Computed values

We ran PBEsol on TiTa2Nb3N6 (space group P3m1, no. 156) and found that its volume is 10.5 Å³ per atom.
When 2H-CrS2 (space group P63/mmc) (+5.4% shear strain between [11-20] and [0001]) is calculated with rVV10, the lowest optical phonon at the zone centre (negative if imaginary) is 15.77 cm⁻¹.
When NiCu3 (space group Pmmm, no. 47) is calculated with vdW-DF, the energy of formation is 0.02 eV per atom.
We ran DD-r²SCANH on CaHOF (space group R3m, no. 160) (+1.6% biaxial strain in (0001), no Poisson relaxation) and found that its calculated band gap is 9.50 eV.